In20IrSb19 (#82) by r²SCAN+rVV10 => net magnetic moment 0.0 μB/atom
Au3Co2Ta3 (#10) by r2SCAN => density 16.22 g/cm³, energy above competing phases 105 meV/atom, cohesive energy 5.49 eV/atom, states at Fermi level 0.50 per eV per atom
ordered In0.8Ga0.2As (#119), (001) facet by r²SCAN+rVV10 => surface energy 0.8 J/m2
IrPaSi (#216), (110) facet by r2SCAN (remark: perhaps lowered by a distortion) => surface energy 1.4 J/m2
Rb10K9InN60 (#1), gap: HSE06 by the Bethe-Salpeter equation (on r²SCAN's bands) => binding energy of the lowest singlet exciton by the Bethe-Salpeter equation 2.223 eV, height of the lowest singlet exciton above the lowest triplet 948.3 meV
RuSi (ruthenium monosilicide) (#129) by r²SCAN+rVV10 => net magnetic moment 0.0 μB/atom
AlGa2Co (#63), (112) facet by r2SCAN => surface energy 1.3 J/m2
Al2PdSe3 (#9) by DD-r²SCANH with spin-orbit coupling => excess of the least direct gap over the band gap by DD-r2SCANH 0.29 eV
Zn2BaO3 (#36), Li(Zn) by r²SCAN+rVV10, against HSE06's band edges => defect's donor level, below the conduction-band bottom 3.17 eV, defect's acceptor level, above the valence-band top 0.52 eV, defect's deepest level, from the nearer band edge 0.52 eV
TiRaO3 (#160) by r²SCAN+rVV10 => bulk modulus 104 GPa
PtNi (#166) by r2SCAN => bulk modulus 222 GPa
Mg29Ga2Te32 (P-42m) by r²SCAN+rVV10 => density 3.89 g/cm³, energy above competing phases 27 meV/atom
Nd2O3 (neodymium oxide) (#167) by HSE06 (remark: 4f moments left out) => net magnetic moment 0.0 μB/atom
FeNiCu2S4 (#111) by r2SCAN => net magnetic moment 0.0 μB/atom
CoW3B3 (#63), (130) facet, no spin by r2SCAN => surface energy 3.1 J/m2
RuBa2H6 (#225) by HSE06 => calculated least direct gap 3.46 eV